Task: estimate the DD-PBE0 on HSE06 geometries result for the C_O–Cu_i pair in monoclinic hafnium oxide (P21/c) (charge 0, spin 1/2, on the O site with 4 Hf at a mean 2.20 Å, about C1 symmetry, nucleus: Cu with 1 C at 1.87 Å, 2 O at 1.91 to 1.98 Å and 3 Hf at 2.59 to 2.72 Å, part of the defect, 1.87 Å from the atom with the most spin) (remark: transition-metal guests' couplings missed their lab check; the orbital term is left out, and may be large).
Answer: anisotropic part (A∥ − A_iso)/2 of the ⁶³Cu hyperfine interaction -48.4 MHz